Simulation summary

We ran SevenNet-0 (machine-learned potential) on ordered Ge0.5Sn0.25Si0.25O2 [#47] and found that its volume is 10.1 Å³ per atom. We ran DFT (PBEsol) on CdMn4S5 [#166] (+1.5% biaxial strain in the (0001) plane, other dimensions held) (remark: doubtful) and found that its energy relative to the unstrained cell is 3.697 meV/atom.